{"compound": "gaseous LaH(iPr)2", "system": "name: hydridodiisopropyllanthanum", "method": "r2SCAN-D4//ωB97X-D3(BJ)", "remark": "not checked against measurements", "vertical ionization energy [eV]": 6.71, "adiabatic ionization energy [eV]": 6.21, "vertical electron affinity [eV]": 0.28, "adiabatic electron affinity (the anion is rearranged) [eV]": 0.44, "anion vertical detachment energy (the anion is rearranged) [eV]": 0.63}
{"compound": "gaseous TaCl3(NMe2)", "system": "name: trichloro(dimethylamido)tantalum", "method": "CCSD(T)//ωB97X-D3(BJ)", "remark": "not checked against measurements", "vertical ionization energy [eV]": 6.79, "adiabatic ionization energy [eV]": 6.39, "vertical electron affinity [eV]": 0.51}
{"compound": "gaseous TeMePh", "system": "name: methyl(phenyl)tellurium", "method": "PBE0-D3(BJ)//ωB97X-D3(BJ)", "remark": "not checked against measurements", "vertical ionization energy [eV]": 7.36, "adiabatic ionization energy [eV]": 7.32}
{"compound": "gaseous Se(NH2)(NEt2)", "system": "name: amido(diethylamido)selenium", "method": "CCSD(T)//ωB97X-D3(BJ)", "remark": "not checked against measurements", "vertical ionization energy [eV]": 8.48}
{"compound": "gaseous BMe3(OMe2)", "system": "name: (dimethyl ether)trimethylboron", "method": "ωB97M-V//ωB97X-D3(BJ)", "remark": "not checked against measurements", "vertical ionization energy [eV]": 9.74, "adiabatic ionization energy [eV]": 8.29}
{"compound": "gaseous TeCl(NEt2)", "system": "name: chloro(diethylamido)tellurium", "method": "B2GP-PLYP-D3(BJ)//ωB97X-D3(BJ)", "remark": "not checked against measurements", "vertical ionization energy [eV]": 8.04, "vertical electron affinity [eV]": 0.15, "adiabatic electron affinity [eV]": 1.48, "anion vertical detachment energy [eV]": 2.78}
{"compound": "gaseous ZrCl3(hfac)", "system": "name: trichloro(hexafluoroacetylacetonato)zirconium", "method": "PBE0-D3(BJ)//ωB97X-D3(BJ)", "remark": "not checked against measurements", "vertical ionization energy [eV]": 10.46, "adiabatic ionization energy [eV]": 9.95, "vertical electron affinity [eV]": 2.47, "adiabatic electron affinity [eV]": 3.12, "anion vertical detachment energy [eV]": 3.75}
{"compound": "gaseous PtI3", "system": "name: platinum triiodide", "method": "r2SCAN-D4//ωB97X-D3(BJ)", "remark": "not checked against measurements; this method's vertical and adiabatic electronic energies are in an impossible order, so at least one is poor", "vertical ionization energy [eV]": 8.23}
{"compound": "gaseous HfCp(NMe2)", "system": "name: (cyclopentadienyl)(dimethylamido)hafnium", "method": "CCSD(T)//ωB97X-D3(BJ)", "remark": "not checked against measurements", "vertical ionization energy [eV]": 6.08, "adiabatic ionization energy (the cation is rearranged) [eV]": 5.51, "vertical electron affinity [eV]": 0.38}
{"compound": "gaseous Sb(NHMe)3", "system": "name: tris(methylamido)antimony", "method": "PBE0-D3(BJ)//ωB97X-D3(BJ)", "remark": "not checked against measurements", "vertical ionization energy [eV]": 7.76, "adiabatic ionization energy [eV]": 7.38}
{"compound": "gaseous ScCl2(OSiMe3)", "system": "name: dichloro(trimethylsiloxo)scandium", "method": "B2GP-PLYP-D3(BJ)//ωB97X-D3(BJ)", "remark": "not checked against measurements", "vertical ionization energy [eV]": 10.38, "adiabatic ionization energy [eV]": 9.32, "vertical electron affinity [eV]": 1.02, "adiabatic electron affinity [eV]": 1.32, "anion vertical detachment energy [eV]": 1.64}
{"compound": "gaseous Mg(SiMe3)2", "system": "name: bis(trimethylsilyl)magnesium", "method": "PBE0-D3(BJ)//ωB97X-D3(BJ)", "remark": "not checked against measurements", "vertical ionization energy [eV]": 6.95, "adiabatic ionization energy [eV]": 6.41, "adiabatic electron affinity [eV]": 0.57, "anion vertical detachment energy [eV]": 1.17}
{"compound": "gaseous NbF4(OiPr)", "system": "name: tetrafluoro(isopropoxo)niobium", "method": "B2GP-PLYP-D3(BJ)//ωB97X-D3(BJ)", "remark": "not checked against measurements; an electronic state is unsure", "vertical ionization energy [eV]": 12.01, "vertical electron affinity [eV]": 0.42}
{"compound": "gaseous S(OtBu)2", "system": "name: bis(tert-butoxo)sulfur", "method": "ωB97M-V//ωB97X-D3(BJ)", "remark": "not checked against measurements", "vertical ionization energy [eV]": 8.07, "adiabatic ionization energy [eV]": 7.45, "adiabatic electron affinity [eV]": 0.00, "anion vertical detachment energy [eV]": 2.50}
{"compound": "gaseous B(NH2)(NHtBu)2", "system": "name: aminobis(tert-butylamino)borane", "method": "B2GP-PLYP-D3(BJ)//ωB97X-D3(BJ)", "vertical ionization energy [eV]": 7.90}
{"compound": "gaseous Co(OAc)3", "system": "name: tris(acetato)cobalt", "method": "r2SCAN-D4//ωB97X-D3(BJ)", "remark": "not checked against measurements", "vertical ionization energy [eV]": 8.40, "adiabatic ionization energy [eV]": 8.25, "vertical electron affinity [eV]": 0.62, "adiabatic electron affinity [eV]": 2.37}